Simulation summary

RPBE gives α-MoO₃ (Pnma, No. 62) (remark: it relaxed far from the starting structure) a highest phonon frequency as q → 0 including the nonanalytic term of 1015 cm-1.
PBEsol, harmonic, on the crystal relaxed again in that gives alpha-KHF2 (I4/mcm) a highest phonon frequency as q → 0 including the nonanalytic term of 1861 cm-1.
RPBE predicts that orthorhombic PdSe₂ (remark: it relaxed far from the starting structure) has a highest phonon frequency as q → 0 including the nonanalytic term of 250 cm-1.
r2SCAN+rVV10 predicts that V2GeC (P63/mmc) (remark: the same as without the splitting, since it is a metal in r²SCAN+rVV10) has a highest phonon frequency as q → 0 including the nonanalytic term of 671 cm-1.
Measurements on BAs (F-43m) find a zone-centre LO phonon of 714 cm⁻¹ (zinc blende, Raman scattering). PBE+D3 predicts that cubic BAs (F-43m) has a highest phonon frequency as q → 0 including the nonanalytic term of 701 cm-1 and a LO phonon frequency at Γ of 701 cm-1.
PBEsol, harmonic, on the crystal relaxed again in that gives RbClO3 (R3m) a highest phonon frequency as q → 0 including the nonanalytic term of 1003 cm-1.
Experiment gives RbF (Fm-3m) a zone-centre LO phonon of 286 cm⁻¹ (infrared reflectivity oscillator fit). B3LYP gives rock-salt RbF a highest phonon frequency as q → 0 including the nonanalytic term of 259 cm-1 and a LO phonon frequency at Γ of 259 cm-1.
Measurements on ZrO2 (Fm-3m) find a zone-centre LO phonon of 680 cm⁻¹ (fluorite). HSE06 predicts that cubic ZrO₂ has a highest phonon frequency as q → 0 including the nonanalytic term of 683 cm-1 and a LO phonon frequency at Γ of 683 cm-1.